gas-phase ion-pair formation e⁻ + Ru(dmbd)(CO) → Ru(dmbd)⁻ + CO⁺ + e⁻, dmbd: 2,3-dimethylbutadiene; B2GP-PLYP-D3(BJ)//ωB97X-D3(BJ) (remark: not checked against measurements); Eth (thermochemical, 0 K) 16.13 eV
orthorhombic Al3Ni in Pnma, native Al interstitial (Al_i), having pushed one Ni off its site; PBEsol + dilute-defect thermodynamics (remark: not checked against measurements); low-T effective defect formation energy, E_f^eff, for the on-stoichiometry crystal 2.07 eV
zinc blende GaN with Y on 16.7% of the cation sites, stress-free, one quasi-random Ga40Y8N48 cell; DFT-PBEsol (remark: the same calculation in HSE06 missed its lab check); computed band gap Eg (counting any defect levels) 1.80 eV
the gas-phase dissociative electron attachment e⁻ + HiPr-amd → (CH3)2CHNHC(CH3)NC(CH3)2 + H⁻, parent molecule: N,N'-diisopropylacetamidine; r2SCAN-D4//ωB97X-D3(BJ) (remark: not checked against measurements); Eth (thermochemical, 0 K) 2.73 eV
freestanding (011)-oriented Hf0.5Zr0.5O2 thin film 8 cation layers thick, cut from the ferroelectric orthorhombic Pca2_1 phase, polar axis c, Hf and Zr in alternate planes, with 3 × (O replaced by 2 F) on each face per 37 Å² cell; one-shot HSE06 on r2SCAN+rVV10 orbitals and geometries (remark: not checked against measurements); bulk energy difference ΔE, parent phase minus monoclinic (P21/c) phase 66.1 meV per cation
amorphous phase of InGaZnO4 (3 K/ps quench), Zn atom (bonded to 4 O and 1 H; to 4 O without the defect; 1.84 Å from the defect) at interstitial H (charge -1; as H on metal; nearest metals Ga at 1.6 Å, Zn at 1.8 Å, Zn at 2.5 Å, Ga at 2.6 Å and Zn at 2.7 Å); DFT (r2SCAN) (remark: not checked against measurements; a learned potential made the glass; usually not the lowest form at this charge; without the cell's charged background, about 0.2 eV higher per unit of positive charge; with the core hole its sign may differ); Zn 1s XPS binding energy shift (initial-state approximation) referenced to the mean of all Zn sites in the defect-free film -0.25 eV; defect-induced initial-state shift in the Zn 1s binding energy of the same atom -0.18 eV
the gas-phase reaction Si3H8 → SiH3SiH + SiH4; ωB97M(2)//PBE0-D3(BJ); heat of reaction, ΔH, at 298 K 223.4 kJ/mol
Ru(0001)-(2×2) with 0.25 ML of O in hcp sites, Ga atom (bonded to 3 C, and to O of the surface) of intact adsorbed GaMe3, coverage 0.99 per nm²; r2SCAN+rVV10 (remark: at best metastable, as a reacted form is lower); Ga-C bond length (min) 1.97 angstrom; d_max(Ga–C) 2.03 angstrom; Ga–O bond length to the surface 2.12 angstrom; height relative to the topmost heavy atom of the surface before adsorption 2.1 angstrom
one Ga atom on free-standing pristine monolayer 1T-ZrS2; r2SCAN+rVV10 (remark: this method missed its lab check; may not be converged); ETS − E_free atom for penetration through the sheet 1.86 eV; formation energy of the pass-through transition state, referenced to bulk Ga 4.89 eV
a free-standing (112) film of 8 cation layers cut from tetragonal (P42/nmc) HfO2, indexed on a 3.6 × 3.6 × 5.2 Å cell, in-plane lattice relaxed, with areas as cut, bare; HSE06 on r2SCAN+rVV10 geometries (remark: not checked against measurements; the film left that phase as it relaxed, and what it became depends on the search; the k-mesh can miss a band edge); VBM depth below the mean vacuum level of the two faces 7.72 eV; depth of the conduction band minimum below the vacuum level, averaged over both faces 2.28 eV; computed band gap Eg (counting any surface states) 5.44 eV
bare Pt(111), one impact of a neutral 14.3 eV Xe atom, incident at 45° from the normal, on a line that passes 1.69 Å from Pt at the top and 0.41 Å from Pt at the top, slab at 0 K, depths below the host's highest atom, negative above it; r2SCAN molecular dynamics (remark: one trajectory, not a mean); slab KE at t = 1.3 fs 0.00 eV; slab KE at t = 16.5 fs 0.00 eV; slab KE at t = 30.6 fs 0.00 eV; slab KE at t = 44.8 fs 0.00 eV; slab KE at t = 59 fs 0.01 eV; slab KE at t = 74.2 fs 0.41 eV
cubic nickel monoaluminide in Pm-3m, unsupported Ø 0.61 nm nanowire with [110] axial orientation, made, 10 atoms per repeat, as Al5Ni5; PBEsol on rescaled r2SCAN geometries (remark: this method missed its lab check on elements' work functions); workfunction ϕ 4.31 eV